{"formula": "adsorbate-free Ru(0001)", "case": "surface Ru atom (bonded to 9 Ru, and to Cl of the adsorbate; level with the adsorbate-free surface's top heavy atom; one of 3 alike) beside reacted SiCl2 (split into ClSi (on Ru) and Cl (on Ru)), areal coverage of 0.99 per square nanometer", "xc": "PBEsol ΔSCF on r²SCAN+rVV10 geometries", "remark": "its lab check passed, but had no case like this; other products may be lower", "core-level Ru 3d5/2 binding energy (from the Fermi level, calibrated to one measured line) [eV]": 279.78, "core-level Ru 3d5/2 binding-energy shift (relative to the substrate's own line) [eV]": -0.21}